Calculated properties

## Cs1 I6 Pu1 Y1 (P312, no. 149)
r2SCAN+U results
average Bader volume of Cs: 42.1 Å3
average Bader volume of Y: 16.3 Å3
average Bader volume of Pu: 26.1 Å3
average Bader volume of I: 55.9 Å3

## Co1 Ga1 O5 Sr2 (Cmc2_1, no. 36)
r2SCAN+U results
average Bader volume of Sr: 15.5 Å3
average Bader volume of Co: 8.7 Å3
average Bader volume of Ga: 8.5 Å3
average Bader volume of O: 13.7 Å3

## Al1 In3 Zr4 (P4/mmm, no. 123)
r2SCAN results
average Bader volume of Zr: 18.2 Å3
average Bader volume of In: 25.4 Å3
average Bader volume of Al: 21.1 Å3

## Al1 Ge1 Ni4 (Pmc2_1, no. 26)
r2SCAN results
average Bader volume of Ni: 12.5 Å3
average Bader volume of Al: 5.3 Å3
average Bader volume of Ge: 12.6 Å3

## ZrV2Fe9 (R-3m)
r2SCAN results
average Bader volume of Zr: 14.1 Å3
average Bader volume of V: 12.2 Å3
average Bader volume of Fe: 13.4 Å3

## C32H16GeI2N8 (P-1, no. 2)
r2SCAN+rVV10 results
average Bader volume of Ge: 8.6 Å3
average Bader volume of C: 10.0 Å3
average Bader volume of N: 15.0 Å3
average Bader volume of H: 7.0 Å3
average Bader volume of I: 50.3 Å3

## Cl8 Pb3 Ra1 (Pm-3m, no. 221)
r2SCAN+rVV10 results
average Bader volume of Ra: 29.3 Å3
average Bader volume of Pb: 23.9 Å3
average Bader volume of Cl: 30.4 Å3

## C2H8Cl2MnN4O2 (Iba2)
r2SCAN+rVV10 results
average Bader volume of Mn: 10.7 Å3
average Bader volume of C: 3.8 Å3
average Bader volume of O: 14.6 Å3
average Bader volume of N: 16.3 Å3
average Bader volume of H: 3.0 Å3
average Bader volume of Cl: 30.2 Å3

## CaPd2Al (R-3m)
r2SCAN results
average Bader volume of Ca: 14.2 Å3
average Bader volume of Pd: 27.3 Å3
average Bader volume of Al: 10.9 Å3

## Co1 Fe1 Ir1 Rh1 (Pmmm, no. 47)
r2SCAN results
average Bader volume of Fe: 9.6 Å3
average Bader volume of Co: 10.1 Å3
average Bader volume of Rh: 15.1 Å3
average Bader volume of Ir: 17.3 Å3

## Se4 Sn3 (C2/m, no. 12)
r2SCAN+rVV10 results
average Bader volume of Sn: 21.0 Å3
average Bader volume of Se: 32.3 Å3

## Ag1 Bi2 In1 S5 (Cmc2_1, no. 36)
r2SCAN results
average Bader volume of Ag: 21.5 Å3
average Bader volume of Bi: 24.4 Å3
average Bader volume of In: 16.0 Å3
average Bader volume of S: 26.9 Å3

## Mg3SnTe4 (P2/c)
r2SCAN+rVV10 results
average Bader volume of Mg: 7.1 Å3
average Bader volume of Sn: 23.9 Å3
average Bader volume of Te: 44.0 Å3

## Al2 Ge1 Y5 (I4/mcm, no. 140)
r2SCAN results
average Bader volume of Y: 19.9 Å3
average Bader volume of Al: 34.1 Å3
average Bader volume of Ge: 39.6 Å3

## Cu2 Te1 Y5 (I4/mcm, no. 140)
r2SCAN results
average Bader volume of Y: 19.7 Å3
average Bader volume of Cu: 30.5 Å3
average Bader volume of Te: 40.9 Å3

## SrCu2Al5 (Immm)
r2SCAN results
average Bader volume of Sr: 18.7 Å3
average Bader volume of Cu: 27.4 Å3
average Bader volume of Al: 13.8 Å3

## Au1 Cu2 La8 (C2/m, no. 12)
r2SCAN results
average Bader volume of La: 29.9 Å3
average Bader volume of Cu: 29.4 Å3
average Bader volume of Au: 37.4 Å3

## Co2 Fe1 Hf2 (Immm, no. 71)
r2SCAN results
average Bader volume of Hf: 14.4 Å3
average Bader volume of Fe: 14.3 Å3
average Bader volume of Co: 16.3 Å3

## Cs1 Se3 Tb1 Zn1 (Cmcm, no. 63)
r2SCAN+rVV10 results
average Bader volume of Cs: 37.4 Å3
average Bader volume of Tb: 16.6 Å3
average Bader volume of Zn: 14.3 Å3
average Bader volume of Se: 36.6 Å3

## Ag3 In1 Te4 Zr1 (P-43m, no. 215)
r2SCAN+rVV10 results
average Bader volume of Ag: 26.7 Å3
average Bader volume of In: 34.0 Å3
average Bader volume of Zr: 16.9 Å3
average Bader volume of Te: 43.5 Å3

## Co3 O16 P4 V1 (Pm, no. 6)
r2SCAN+U results
average Bader volume of Co: 8.5 Å3
average Bader volume of V: 7.2 Å3
average Bader volume of P: 2.8 Å3
average Bader volume of O: 14.1 Å3

## Cs1 O8 V2 W1 (P-3m1, no. 164)
r2SCAN+U results
average Bader volume of Cs: 36.1 Å3
average Bader volume of V: 8.0 Å3
average Bader volume of W: 9.1 Å3
average Bader volume of O: 17.6 Å3

## As1 Rh2 Sn1 (Pmn2_1, no. 31)
r2SCAN results
average Bader volume of Rh: 17.0 Å3
average Bader volume of Sn: 17.1 Å3
average Bader volume of As: 16.5 Å3

## Cu1 O6 Sb1 Sc2 (R3, no. 146)
r2SCAN results
average Bader volume of Cu: 13.1 Å3
average Bader volume of Sc: 8.6 Å3
average Bader volume of Sb: 9.1 Å3
average Bader volume of O: 13.4 Å3

## Ag2 Ba1 Te2 (I4/mmm, no. 139)
r2SCAN+rVV10 results
average Bader volume of Ag: 21.2 Å3
average Bader volume of Ba: 28.6 Å3
average Bader volume of Te: 36.5 Å3

## Ca1 Cl2 Fr2 I2 (I4/mmm, no. 139)
r2SCAN+rVV10 results
average Bader volume of Fr: 43.3 Å3
average Bader volume of Ca: 13.6 Å3
average Bader volume of I: 57.7 Å3
average Bader volume of Cl: 33.2 Å3

## Ga3 Ru1 Sc1 (Pm-3m, no. 221)
r2SCAN results
average Bader volume of Sc: 11.0 Å3
average Bader volume of Ru: 19.6 Å3
average Bader volume of Ga: 16.5 Å3

## CaYAuSe3 (Pnma)
r2SCAN results
average Bader volume of Ca: 14.4 Å3
average Bader volume of Y: 14.8 Å3
average Bader volume of Au: 22.3 Å3
average Bader volume of Se: 32.2 Å3

## Au1 Mn1 Te2 (R-3m, no. 166)
r2SCAN+rVV10 results
average Bader volume of Mn: 12.7 Å3
average Bader volume of Au: 34.0 Å3
average Bader volume of Te: 33.3 Å3

## Al2 Au1 Mg3 Y3 (P-62m, no. 189)
r2SCAN results
average Bader volume of Y: 18.5 Å3
average Bader volume of Mg: 8.2 Å3
average Bader volume of Au: 46.4 Å3
average Bader volume of Al: 41.6 Å3

## Sr3Cu2Zn4 (C2/m)
r2SCAN results
average Bader volume of Sr: 21.2 Å3
average Bader volume of Cu: 23.6 Å3
average Bader volume of Zn: 25.6 Å3

## Al2 Ba1 Rh1 (Pnma, no. 62)
r2SCAN results
average Bader volume of Ba: 27.2 Å3
average Bader volume of Rh: 34.0 Å3
average Bader volume of Al: 14.9 Å3